Calculated properties

Task: estimate the r2SCAN ΔSCF on HSE06 geometries result for a Si atom (bonded to 1 H at 1.51 Å, 1 O at 1.66 Å and 2 Si at 2.32 to 2.35 Å; bonded to the added H; 1.1 Å into the Si from the interface) at a regular Si-Si bond with added 2 H (charge +2; 0.6 Å into the Si from the interface) in a stack of Si4O5N2 on Si(001) (remark: atoms' shifts narrowly missed their lab check; one small model of the interface; the frozen core made Si's shifts 12% too large in test molecules).
Answer: defect-induced shift in the Si 2p binding energy of the same atom 0.97 eV

Q: What does RPBE//rev-vdW-DF2 give for cleavage of chlorine from surface-bound Al(CH3)2Cl, with Al(CH3)2 and Cl both staying adsorbed, on NiAl(100) terminated by aluminum (remark: it probably has a faster way to split)?
A: The forward activation barrier from the adsorbed reactant is 0.14 eV and the E_TS relative to the gas-phase reactant is -0.93 eV.

Task: estimate the binary-encounter-Bethe (BEB) theory on Hartree-Fock orbitals with an ωB97M-V threshold result for gaseous PH2(OtBu) (name: (tert-butoxy)phosphine) (remark: this method missed its lab check).
Answer: peak electron-impact total ionization cross section (TICS) 15.5 Å²

Q: What does PBEsol on r2SCAN geometries give for vacancy-mediated Os diffusion in HfN (hafnium(III) nitride) (space group Fm-3m, No. 225) (substitutional on the N site, paired with a N vacancy, chemical potentials limited by the elemental phases or spontaneous vacancy formation, competing compounds neglected) (remark: the same calculation in r2SCAN missed its lab check; diffusion in real samples may be far faster)?
A: The activation energy of diffusion with equilibrium vacancies, Hf-rich is 3.16 eV and the activation energy of diffusion with equilibrium vacancies, N-rich is 5.06 eV.

Q: What does PW6B95-D3(BJ)//ωB97X-D3(BJ) give for the reactant complex of the gas-phase oxidative addition Cu(acac) + NH3 → CuH(acac)(NH2) (singlet; acac: acetylacetonate) (remark: not checked against measurements)?
A: The ΔH_298 with respect to the isolated reactants is -105.5 kJ/mol.

Q: What does DD-PBE0 on HSE06 geometries give for a Ta-on-Hf substitution neighboring a H interstitial in ferroelectric orthorhombic hafnium(IV) oxide (charge -3, spin 1/2, about C1 symmetry, nucleus: Ta with 1 H at 1.79 Å and 6 O at 2.11 to 2.35 Å, part of the defect and with the most spin) (remark: the electron may be partly the host's own)?
A: The ∫(ρ↑ − ρ↓) dV over the atom's Voronoi cell is 0.645 electrons.

Task: estimate the r2SCAN+rVV10 result for the ligand transfer F* + SiBr4 → Br* + SiFBr3, which hands Br to a top Al atom (originally bonded to 2 O and 2 F) on fluorine-passivated α-Al2O3(0001) with 10.2 fluorine atoms per nm² (1.37 nm² supercell) (remark: the starting site has a lower form).
Answer: ΔZPE of activation from the adsorbed state -0.01 eV, difference in zero-point vibrational energy between the transition state and the separated reactants 0.00 eV, ΔZPE_ads (before reaction) 0.01 eV and ΔE_ZPE for the reaction, from isolated reactants to isolated products 0.00 eV

Q: What does DFT-r2SCAN give for an In atom (bonded to 5 O and 1 H; to 6 O without the defect; 2.35 Å from the defect) at an O vacancy with one H 3.4 Å away (charge -1; as H on metal; the missing O was bonded to 3 In and 1 Ga; the metals nearest to the vacant site are Ga at 1.5 Å, Zn at 1.9 Å, Ga at 2.2 Å, Zn at 3.2 Å and Ga at 3.3 Å) in amorphous InGaZnO4 (remark: such values missed their lab check, which had only other elements; a learned potential made the glass; metals trap two of the electrons, and in HSE06 such forms are almost never as stable as charge +1)?
A: The QCC C_Q for In-115 is -183 MHz and the η_Q is 0.70.